Simulation summary

Formula & System & Method & Remark & Result \\
\hline
2H-AlN & Hf$_\text{Al}$-S$_\text{N}$ pair, charge +1, spin 1/2, about Cs symmetry, nucleus: N with 3 Al at 1.86 to 1.88 Å and 1 Hf at 2.11 Å, 2.11 Å from the atom with the most spin & r2SCAN on HSE06 geometries & in a test radical the isotropic part was over 25% off the all-electron value & isotropic ¹⁴N hyperfine coupling a 1.30 MHz; axial ¹⁴N hyperfine coupling b (A∥ = a + 2b) 2.10 MHz \\
wurtzite GaN & K$_\text{Ga}$ defect, charge +1, spin 3/2, about Cs symmetry, nucleus: N with 4 Ga at 1.94 to 1.95 Å, 2.87 Å from the atom with the most spin, mean of 3 alike & DD-PBE0 on HSE06 geometries & a state with opposed spins is lower; the ground state is unsure & isotropic ¹⁴N hyperfine coupling a 1.56 MHz; axial ¹⁴N hyperfine coupling b (A∥ = a + 2b) 0.96 MHz; quadrupole coupling eQVzz/h of ¹⁴N 0.18 MHz; net spin on the atom (in its Voronoi cell) 0.050 electrons \\